DFT results

Crystal; System; Theory; Remark; Nuclear quadrupole coupling constant C_Q of ¹⁷O [MHz]
amorphous InGaZnO4 of low density (5.53 g/cm³); O atom (bonded to 1 Ga and 2 Zn at 1.78 to 1.95 Å), defect-free, quenched sample 8; LAK on r2SCAN geometries; "such values missed their lab check; a learned potential made the glass"; 4.73